DFT results

| Compound | Space group | Functional | Average phonon frequency of the Rb atoms [cm⁻¹] | Average phonon frequency of the Na atoms [cm⁻¹] | Average phonon frequency of the Be atoms [cm⁻¹] | Average phonon frequency of the O atoms [cm⁻¹] |
|---|---|---|---|---|---|---|
| RbNa5Be8O11 | P-1, No. 2 | r2SCAN | 103 | 181 | 700 | 467 |